First-principles data

Crystal, Space group, System, Method, Remark, Conduction band minimum below the vacuum level [eV], experiment
GaAlS3, -, "neutral S vacancy (next to 3 Al and 1 Ga) in a sheet, 20-atom cell", mTASK, doubtful, 2.81, -
Ba1 La1 N1 O1, Pca21, "(100) surface, 7.4 Å thick film", r²SCAN, -, 1.03, -
O2 Sr1, C2/c, "(010) surface, 7.6 Å thick film", HSE06, -, 1.09, -
alpha-V2O5, Pmmn, "(100) surface, 7.1 Å thick film", LDA, -, 5.93, V2O5 (Pmmn): electron affinity 6.46 eV
Br6 Ca2 Pb1, P-31m, "(10-11) surface, 9.0 Å thick film", PBEsol+D3(BJ), -, 3.51, -
Ca2 Mg1 O3, P-3m1, "(11-20) surface, 9.7 Å thick film", PBEsol, -, 1.47, -
Ba1 I1 Sb1 Sr1, R3m, "(11-20) surface, 9.8 Å thick film", MS1, -, 2.06, -
ordered InCl0.6I0.4, C2/m, "(100) surface, 19.0 Å thick film", r²SCAN, -, 3.42, -
Cd3Zn2S2Te3, R3m, "(11-20) surface, 4.3 Å film", r²SCAN, -, 3.24, -
In3GaN2As2, Cm, "(010) surface, 9.6 Å film", EV93, -, 3.90, -
Cl1 Li1, -, "slab cut parallel to the (110) plane, film thickness ~12 Å", MS-PBEl, -, 1.58, -
Ca1 Cd1 Cs2 I6, P-3m1, "(10-10) surface, 14.3 Å thick film", PBEsol+D3(BJ), -, 3.03, -
MgCd2SSe2, P3m1, "(11-20) surface, 3.9 Å film", PBEsol, -, 3.85, -
In1 K1 Te2, I4/mcm, "(100) surface, 8.6 Å thick film", r²SCAN, -, 3.77, -
Cl6 In1 Li2 Rb1, R-3, "(11-20) surface, 12.7 Å thick film", HSE06, -, 3.48, -
ordered Cd0.5Hg0.5Te, Pnma, "(001) surface, 18.0 Å thick film", r²SCAN, -, 3.92, -
Be1 S2 Zn1, Cm, "(11-20) surface, 7.2 Å thick film", r²SCAN, -, 2.92, -
Ca2 Hf3 O8, C2/m, "(110) surface, 10.9 Å thick film", N12, -, 1.94, -
Al2 As1 In1 Sb2, Imm2, "(100) surface, 10.8 Å thick film", PBEsol, -, 4.31, -
Mg1 S3 Zn2, Imm2, "(010) surface, 11.6 Å thick film", PBEsol, -, 3.82, -
As2 Ga2 In1 Sb1, I-4m2, "(100) surface, 8.4 Å thick film", optPBE-vdW, -, 4.23, -
Cu1 La1 Sr1 Te3, P21/m, "(010) surface, 4.4 Å thick film", r²SCAN, -, 3.01, -
Ag1 Ba1 Bi1 Sr1, F-43m, "(110) surface, 8.6 Å thick film", HSEsol, -, 2.87, -
ordered Cd0.2Zn0.8S, Imm2, "(010) surface, 9.6 Å thick film", r²SCAN, -, 3.62, -
Ag2 O2 Pd1, C2/m, "(110) surface, 8.5 Å thick film", HSE06, -, 4.95, -
Ag2 Ge1 S2 Se1, Cmc21, "(110) surface, 6.0 Å thick film", LDA, -, 4.20, -
ordered Mg0.5Hg0.5S, Cm, "(010) surface, 6.2 Å thick film", HSE06, -, 3.70, -
ordered GaSe0.5S0.5, P-3m1, "freestanding sheet, 1L", rev-vdW-DF2, doubtful, 3.98, -
Al2 As1 In2 Sb3, P3m1, "(11-20) surface, 11.0 Å thick film", PBEsol, -, 3.97, -
trirutile-type MgBi2O6, -, "(001) surface, 9.8 Å thick film", PBEsol, -, 6.56, -
Cd2 Hg1 S1 Se2, P3m1, "(11-20) surface, 4.3 Å thick film", HSE06, -, 3.68, -
α-WO3, P4/ncc, "(101) surface, 6.6 Å thick film", HSE06, -, 5.98, WO3 (P21/c): electron affinity 6.4 eV